cubic Fe2OsAl [F-43m] / r2SCAN / formation enthalpy -0.15 eV/atom
monoclinic ZnFe3(P2O7)2 [P2_1/c] / r2SCAN+U / formation enthalpy -2.19 eV/atom
triclinic YSiBO5 [P-1] / r2SCAN / formation enthalpy -3.13 eV/atom
orthorhombic SrCl2 [Pnnm] / r2SCAN / formation enthalpy -2.80 eV/atom; vs expt.: SrCl2 (cubic, Fm-3m): formation enthalpy = -828.9 kJ/mol (298 K)